First-principles data

Within DFT (PBE), ordered In$_{0.6}$Ga$_{0.4}$As (space group I$\bar{4}$m2) is found to have a lattice constant a of 4.251 Å and a c lattice constant of 30.14 Å.
PtSSe (space group P2$_1$/m) was studied in PBE+D3(BJ), where its lattice constant a equals 4.767 Å, its lattice parameter b equals 3.676 Å, its c lattice constant equals 6.361 Å, its mass per unit volume equals 9.121 g/cm3, its average distance from each atom to its closest neighbor equals 2.434 Å and its conventional-cell β equals 90.25 deg.
MgZn$_5$O$_6$ (space group Cm) was studied in DFT (PBEsol), where its lattice constant a equals 11.82 Å, its lattice parameter b equals 3.249 Å and its c lattice constant equals 7.652 Å.
Within DFT (PBE), a silicon dopant on a phosphorus site (Si$_{P}$) in BP (space group I$\bar{4}$m2) (+1.6% (001) epitaxial strain, dopant fraction 1/16) is found to have a lattice constant a of 3.266 Å, a c lattice constant of 4.519 Å, a mean distance between the dopant and its 4 nearest neighbours of 2.037 Å and a ΔV/V (per-atom volumes) of -0.006 %.